| compound | space group | case | theory | remark | result |
|---|---|---|---|---|---|
| the reaction Mo(NH)(CO)3* → Mo(CO)3* + NH* on Mo/N-terminated β-Mo2N(001) | - | - | rev-vdW-DF2 | this method missed its lab check | activation barrier from the adsorbed reactant 0.64 eV |
| gas-phase silylation reaction MoF6 + Si2H6 → Mo(SiH3)F5 + SiH3F | - | - | transition-state theory with Eckart tunneling on PBE0-D3(BJ)//ωB97X-D3(BJ) | not checked against measurements | log10 of the rate constant in cm³ molecule⁻¹ s⁻¹ (100 °C, high-pressure limit) -37.5; log10 of the rate constant in cm³ molecule⁻¹ s⁻¹ (200 °C, high-pressure limit) -32.7; log10 of the rate constant in cm³ molecule⁻¹ s⁻¹ (300 °C, high-pressure limit) -29.4; log10 of the rate constant in cm³ molecule⁻¹ s⁻¹ (400 °C, high-pressure limit) -27.2 |
| polar orthorhombic (Pca21) Hf0.5Zr0.5O2 with Al on 6.25% of the cation sites and compensating vacancies on 1.56% of the O sites | - | (001) film at -2% biaxial strain, one quasi-random Hf15Zr15Al2O63 cell, uniform polarization reversal with the polar and spacer layers swapping roles | HSE06 on r²SCAN+rVV10 geometries | - | theoretical band gap (at the transition state) 5.15 eV |
| wurtzite AlN with Zn on 4.17% of the cation sites and O on 4.17% of the anion sites | - | stress-free, one quasi-random Al46Zn2N46O2 cell, single domain | HSE06 | the same calculation in r2SCAN+rVV10 missed its lab check | piezoelectric constant d33 5.3 pm/V; piezoelectric constant d31 -2.2 pm/V; piezoelectric constant d15 -2.7 pm/V; piezoelectric constant d33,f of a clamped film (along c) 4.04 pm/V |
| HfF4(100) | - | reaction HfH* + 3 F* → Hf vacancy + HfHF3(g) at a top Hf atom (originally bonded to 6 F), 1.52 nm² cell | r²SCAN+rVV10 | not checked against measurements | desorption energy of the etch product 3.44 eV |
| a-InGaZnO (In:Ga:Zn = 4:2:3) | - | Zn atom (bonded to 4 O; 2.00 Å from the defect) at an O vacancy (charge +2; the missing O was bonded to 2 In, 1 Ga and 1 Zn; nearest metals Zn at 2.0 Å, In at 2.2 Å, Ga at 2.3 Å, In at 2.6 Å and Zn at 3.1 Å) | HSE06 on r²SCAN geometries | such values missed their lab check; a learned potential made the glass | quadrupole coupling C_Q of ⁶⁷Zn 18.9 MHz |
| a-InGaZnO (In:Ga:Zn = 3:1:2) | - | O atom (bonded to 3 In and 2 Zn; to 3 In and 1 Zn without the defect; 2.85 Å from the defect) at an O vacancy holding one H (charge -1; as H on metal; the missing O was bonded to 3 In and 1 Zn; nearest metals Zn at 1.7 Å, In at 2.1 Å, In at 2.4 Å, In at 2.5 Å and In at 3.5 Å) | LAK on r²SCAN geometries | such values missed their lab check; a learned potential made the glass; it may ionize in a larger cell; metals trap two of the electrons, and in HSE06 such forms are almost never as stable as charge +1 | quadrupole coupling C_Q of ¹⁷O -1.47 MHz |
| α-alumina | - | C atom occupying an O lattice site | HSE06 | - | zero phonon line (electron capture at charge 0) 4.36 eV; relaxation energy (electron capture at charge 0) 1.53 eV; mean phonon energy (electron capture at charge 0) 82 meV; lower bound on the Huang Rhys factor (electron capture at charge 0) 18.7; classical barrier to nonradiative capture (electron capture at charge 0) 1.31 eV; emission peak if radiative (electron capture at charge 0) 2.83 eV |
| SiMeCl3 adsorbed on bare TiN(100) | - | coverage 0.86 per nm², intact | r²SCAN+rVV10 | this method missed its lab check; at best metastable, as a reacted form is lower in r2SCAN+rVV10 | adsorption energy (negative if bound) -1.78 eV |
| monoclinic IGZO | P2/m | defect pair of a Li atom occupying a Zn lattice site and an O vacancy defect, Ga and Zn ordered in rows, charge 0, spin 1/2, on the O site with 3 In and 1 Zn at a mean 2.12 Å, about Cs symmetry, nucleus: O with 1 Zn at 2.03 Å and 3 In at 2.13 to 2.19 Å, 3.94 Å from the atom with the most spin | HSE06 | this charge is never the stable one | isotropic ¹⁷O hyperfine coupling a -80.5 MHz; axial ¹⁷O hyperfine coupling b (A∥ = a + 2b) -11.2 MHz; quadrupole coupling eQVzz/h of ¹⁷O 1.36 MHz; field-gradient asymmetry η 0.16; net spin on the atom (in its Voronoi cell) 0.075 electrons; net s spin on the atom (in its PAW sphere) 0.009 electrons |
| gas-phase dissociative electron attachment e⁻ + BMe2Cl → BMeCl + CH3⁻ | - | - | CCSD(T)//ωB97X-D3(BJ) | not checked against measurements | thermochemical threshold energy at 0 K 4.39 eV |
| NH3-promoted aqueous-phase hydrolysis of the Si-O linkage in the SiF3-OSi(OH)3 cluster representing SiO2 | - | with 3 extra explicit water molecules and 1 M etchant, via an associative route | ωB97M-V/SMD//B3LYP-D4 | this method missed its lab check | gas-phase electronic part of the Gibbs energy barrier at 25 °C 131.1 kJ/mol; continuum solvation part of the Gibbs energy barrier at 25 °C -67.5 kJ/mol; zero-point part of the Gibbs energy barrier at 25 °C -7.9 kJ/mol; thermal enthalpy part of the Gibbs energy barrier at 25 °C -7.4 kJ/mol; entropic (-TΔS) part of the Gibbs energy barrier at 25 °C 16.4 kJ/mol |
| bare Co(0001) | - | reaction C4H9S* → C4H9* + S* at a full inhibitor layer of butanethiol (bound by BuSH → C4H9S* + ½ H2; 6.1 per nm²), 1.47 nm² cell | transition-state theory on r²SCAN+rVV10 | this method missed its lab check on layers' densities and losses; other bonds change too; the products may lie far above their lowest places | log10 of the reverse rate constant in s⁻¹ (250 °C) 12.6 |
| amorphous In-Ga-Zn oxide (In:Ga:Zn = 2:3:1) | - | O atom (bonded to 2 Ga and 1 Zn; to 1 In, 1 Ga and 1 Zn without the defect; 3.40 Å from the defect) at an O vacancy holding one H (charge -1; as H on metal; the missing O was bonded to 1 In, 2 Ga and 1 Zn; nearest metals Zn at 1.5 Å, Ga at 1.8 Å, Ga at 2.1 Å, Zn at 2.6 Å and In at 3.6 Å) | LAK on r²SCAN geometries | such values missed their lab check; a learned potential made the glass; metals trap two of the electrons, and in HSE06 such forms are almost never as stable as charge +1 | quadrupole coupling C_Q of ¹⁷O 4.71 MHz |
| orthorhombic titanium disilicide | Fddd | Cl interstitial migration, between jumps Cl replaces a lattice Si and forces it out, transport along [001], where it is fastest, lattice parameters a, b, c in increasing order, exposed to Cl2 at 1 bar, extrapolated from the dilute regime ignoring compound formation | r²SCAN+rVV10 + harmonic transition-state theory on rescaled r²SCAN geometries and vibrations | not checked against measurements | log10 of the permeability in atoms/(m s) (100 °C) -44.4; log10 of the permeability in atoms/(m s) (400 °C) -17.0; log10 of the permeability in atoms/(m s) (800 °C) -4.2 |
| a-InGaZnO (In:Ga:Zn = 3:1:1) | - | O atom (bonded to 4 In; 3.03 Å from the defect) at an O vacancy holding two H (charge 0; as two H on metals; the missing O was bonded to 3 In; nearest metals In at 2.0 Å, In at 2.2 Å, In at 2.5 Å, Zn at 2.6 Å and In at 3.6 Å) | r2SCAN | such values missed their lab check; a learned potential made the glass | quadrupole coupling C_Q of ¹⁷O -0.91 MHz; field-gradient asymmetry η 0.80 |
| single gas-phase pair of neutral Li and Pb atoms | - | lowest electronic state found, head-on collision, vs. center-of-mass energy | scalar-relativistic r²SCAN | not checked against measurements | distance of closest approach (at 300 eV) 0.567 Å; distance of closest approach (at 1000 eV) 0.3669 Å; distance of closest approach (at 3000 eV) 0.2284 Å |
| wet chemical oxidation of the Si-Ge bond in SiGe (cluster model SiH2F-GeH3) by HO2⁻ in water | - | multistep oxidation in 1 M etchant with 3 extra explicit solvent waters | ωB97M-V/SMD//B3LYP-D4 | this method missed its lab check | electronic energy of the reactant complex relative to the separated reactants -21.2 kJ/mol; electronic energy of the intermediate relative to the separated reactants (adduct) -95.7 kJ/mol; electronic energy of the second transition state relative to the separated reactants (Ge-O forms, Si-Ge breaks and O-O breaks) -56.5 kJ/mol; electronic energy of the product complex relative to the separated reactants -540.6 kJ/mol |
| CHCCC(a) → CHC(a) + C2(a) at the Al-terminated Al3Ta(110) surface | - | - | r²SCAN+rVV10//rev-vdW-DF2 | the same calculation in rev-vdW-DF2 missed its lab check | activation barrier from the adsorbed reactant 1.77 eV |
| dissociation of adsorbed CH3CHI into adsorbed CH2CHI and H on Ru(0001) | - | - | harmonic transition-state theory on optB88-vdW//rev-vdW-DF2 | the same calculation in rev-vdW-DF2 missed its lab check on barriers; a reactant or product has no intact minimum; further bonds break past the saddle | log10 of the forward rate constant in s⁻¹ (200 °C) 13.0; log10 of the forward rate constant in s⁻¹ (300 °C) 13.1; log10 of the forward rate constant in s⁻¹ (400 °C) 13.1 |
| a-InGaZnO (In:Ga:Zn = 10:1:1) | - | O atom (bonded to 1 In and 2 Ga at 1.90 to 2.08 Å), no defects, quench #3 | r2SCAN | such values missed their lab check; a learned potential made the glass | quadrupole coupling C_Q of ¹⁷O 4.02 MHz; field-gradient asymmetry η 0.43 |
| Ir(CO) on the mixed aluminum/iridium-terminated IrAl (110) surface | - | - | rev-vdW-DF2 | - | shortest bond from adsorbate Ir to surface Al 2.38 Å; shortest bond from adsorbate Ir to surface Ir 2.73 Å; Ir-C bond length within the adsorbate 1.86 Å; C-O bond length within the adsorbate 1.16 Å |
| clean Mo(110) | - | reaction Mo(CO)6 → Mo(CO)5* + CO* at a full inhibitor layer of 1,2,4-triazole (bound by triazole → C2H3N3*; 2.6 per nm²), surface cell area 1.54 nm² | rev-vdW-DF2//r²SCAN+rVV10 | not checked against measurements; other bonds change too; the inhibitors move aside, over an unknown barrier | reaction energy (from the separated reactants to the adsorbed products) -1.81 eV |
| hydroxylated monoclinic ZrO2(-111) with 4.5 bridging OH nm⁻² | - | reaction O-H* + Ru(EtCp)2 → O-Ru(EtCp)* + EtCpH (Ru(EtCp)2 = bis(ethylcyclopentadienyl)ruthenium) at a full inhibitor layer of bis(dimethylamino)dimethylsilane (bound by SiMe2(NMe2)2 + H* → SiC4H12N* + C2H7N; 2.3 per nm²), less one molecule per cell,, surface cell area 1.33 nm² | r²SCAN+rVV10 | - | Bader charge of the reacting O atom at the transition state -1.20 e; Bader charge of the reacting H atom at the transition state 0.40 e; Bader charge of the reacting Ru atom at the transition state 0.79 e; Bader charge of the reacting C atom at the transition state -0.21 e |
| clean Cu(111) | - | reaction Hf(OtBu)4 → Hf(OtBu)3* + OtBu* (Hf(OtBu)4 = tetrakis(tert-butoxo)hafnium) at a full inhibitor layer of acetylacetone (enol) (bound by Hacac → C5H7O2* + ½ H2; 2.7 per nm²), 1.48 nm² supercell, gas pressure 10 Pa | transition-state theory on optB88-vdW//r²SCAN+rVV10 | not checked against measurements; an unconfirmed saddle; the inhibitors move aside, over an unknown barrier; the product can fall back, so it assumes a further step that takes 1 s; with estimated vibrations | log10 of the net rate per site in s⁻¹, ignoring competing reactions (150 °C) -13.2; log10 of the net rate per site in s⁻¹, ignoring competing reactions (250 °C) -11.9; log10 of the net rate per site in s⁻¹, ignoring competing reactions (350 °C) -12.3 |
| alpha-aluminum fluoride | - | Ru atom occupying an Al lattice site | r2SCAN | - | Bader charge of the Ru atom (defect charge +2) 2.59 e; Bader charge of the Ru atom (defect charge +1) 2.30 e; Bader charge of the Ru atom (defect charge 0) 1.90 e; Bader charge of the Ru atom (defect charge -1) 1.37 e |
| [Pb(NO3)(OH)(H2O)3] dissolved in water | - | pentagonal pyramidal, singlet, ligand bound by 2 O; ligand, in any protonation state: nitrate | ωB97M-V/SMD//B3LYP-D4 with 12 explicit outer waters | - | total intrinsic atomic orbital charge on the outer waters 0.00 e |
| the gas-phase dissociation AsMe2(NCO)⁻ (in loosely held pieces) → AsMe2⁻ + NCO | - | - | ωB97M-V//ωB97X-D3(BJ) | not checked against measurements | dissociation energy at 0 K 3.23 eV |
| the reaction CH3O* → CH3* + O* on Rh(211) | - | - | harmonic transition-state theory on rev-vdW-DF2 | this method missed its lab check on barriers | log10 of the forward rate constant in s⁻¹ (200 °C) -1.7; log10 of the forward rate constant in s⁻¹ (300 °C) 0.9; log10 of the forward rate constant in s⁻¹ (400 °C) 2.8; log10 of the backward rate constant in s⁻¹ (300 °C, per site at unit coverages) -2.4 |
| TiO2:Bi (rutile, 2 Bi_Ti + 1 V_O in 12 f.u.) | - | zero-stress geometry in Pm, lowest-energy atomic arrangement found, directions of the perfect rutile cell, taking a ≤ b | PBEsol on r²SCAN+rVV10 geometries | this method missed its lab check; the rutile cell is partly reconstructed; the rutile cell can't hold a distortion that may lower it; its symmetry isn't settled | optical permittivity along a 6.51; optical permittivity along b 6.51; optical permittivity along c 7.18 |
| the sixth transition state in the aqueous cleavage of the Si-N bond of Si(OH)-NH at a corner of the cage Si4(NH)6, whose other corners bear H (a cluster model of silicon nitride) by water (helped by H3PO4) | - | 3 further explicit waters, etchant at 1 mol/L, associative path; at this point: Si-N breaks | B3LYP-D4/C-PCM | - | Si-N distance (bond to the leaving group) 2.452 Å; magnitude of the imaginary frequency 175 cm-1 |
| As-doped Nb(110) (one substitutional dopant, site 4.6 Å below the surface) | - | - | rev-vdW-DF2 | this method missed its lab check on pure metals | substitution energy (As taken from gaseous AsH3 minus 3/2 H2, Nb returned to solid Nb) -1.92 eV |